r2SCAN run on monoclinic CoCu3Ni4 (P2/m), neutral vacancy on the Ni sublattice (next to 4 Co, 2 Cu and 6 Ni), 32 atoms/cell finished: density of electronic states g(E) within roughly 0.4 eV on either side of the Fermi level = 0.995 states/eV per atom, spin polarization P close to the Fermi level = -58.10 %, total magnetization of the cell = 15.07 Bohr magnetons, largest on-site spin moment = 2.038 Bohr magnetons
r²SCAN-L run on hexagonal LaRh6Sn4 (P-6m2), In substitutional on Sn (6-fold site), In doping level: 12.5% finished: density of electronic states g(E) within roughly 0.4 eV on either side of the Fermi level = 0.522 states/eV per atom
HSE06+D3(BJ) run on trigonal Hf3S3Se7Ta2 (P3m1), neutral vacancy on the S sublattice (site 1 of 3), 45 atoms/cell finished: density of electronic states g(E) within roughly 0.4 eV on either side of the Fermi level = 0.236 states/eV per atom
r2SCAN run on LaNi4B (P6/mmm) finished: density of electronic states g(E) within roughly 0.4 eV on either side of the Fermi level = 0.548 states/eV per atom